Calculated properties

[r²SCAN] orthorhombic PdCrO₄ in Cmmm, evaluated at temperature T = 600 K: median speed of heat-carrying phonons along the highest-κ direction = 3.5 km s⁻¹, median relaxation time of heat-carrying phonons along the highest-κ direction = 3.6 ps
[r2SCAN+rVV10] monoclinic BiSe₂ in C2/m, evaluated at temperature T = 600 K: median velocity of phonons carrying heat along the worst-conducting direction = 1.0 km s⁻¹, median lifetime of heat-carrying phonons along the direction of lowest thermal conductivity = 9.9 ps
[r2SCAN+U] monoclinic V(CO₃)₂ in P2₁/c, evaluated at temperature T = 600 K: median velocity of phonons carrying heat along the worst-conducting direction = 1.7 km s⁻¹, median lifetime of heat-carrying phonons along the direction of lowest thermal conductivity = 1.4 ps
[r2SCAN+rVV10] KPrS2 in R-3m, at 600 K: median speed of heat-carrying phonons along the highest-κ direction = 1.8 km s⁻¹, median relaxation time of heat-carrying phonons along the highest-κ direction = 4.1 ps
[r2SCAN+rVV10] monoclinic AsSBr in P2₁/c, evaluated at temperature T = 300 K: median velocity of phonons carrying heat along the worst-conducting direction = 0.87 km s⁻¹, median lifetime of heat-carrying phonons along the direction of lowest thermal conductivity = 8.5 ps
[r2SCAN+rVV10] orthorhombic Rb₂PtSe₂ in Immm, evaluated at temperature T = 600 K: median velocity of phonons carrying heat along the worst-conducting direction = 1.1 km s⁻¹, median lifetime of heat-carrying phonons along the direction of lowest thermal conductivity = 6.2 ps
[r2SCAN+rVV10] monoclinic ZnSiP in Cm, evaluated at temperature T = 300 K: median velocity of phonons carrying heat along the worst-conducting direction = 1.8 km s⁻¹, median lifetime of heat-carrying phonons along the direction of lowest thermal conductivity = 9.5 ps
[r2SCAN+U] orthorhombic Ni(O₂)F in C222₁, evaluated at temperature T = 300 K: median velocity of phonons carrying heat along the worst-conducting direction = 2.2 km s⁻¹, median lifetime of heat-carrying phonons along the direction of lowest thermal conductivity = 1.6 ps